## GaN with Si3N4 films on its polar faces, N vacancy (charge +1; 3.3 Å into the GaN from the interface at the N face (000-1) of GaN; nearest its centre are Ga at 1.9 Å, Ga at 1.9 Å and Ga at 2.0 Å) in a stack
PBEsol on HSE06 geometries results
remark: atoms' shifts narrowly missed their lab check; one small model of the interface
initial-state Ga 2p binding-energy shift caused by the defect (mean over 2 atoms 1.9 Å from the defect's centre): 0.74 eV
initial-state Ga 2p binding-energy shift caused by the defect (one atom 2.0 Å from the defect's centre): 0.78 eV
initial-state Ga 2p binding-energy shift caused by the defect (one atom 2.5 Å from the defect's centre): 1.03 eV
initial-state N 1s binding-energy shift caused by the defect (one atom 3.0 Å from the defect's centre): 0.81 eV
initial-state N 1s binding-energy shift caused by the defect (mean over 2 atoms 3.1 Å from the defect's centre, the lower in value of 2 sorts there): 0.41 eV
initial-state N 1s binding-energy shift caused by the defect (mean over 2 atoms 3.1 Å from the defect's centre, the higher in value of 2 sorts there): 0.46 eV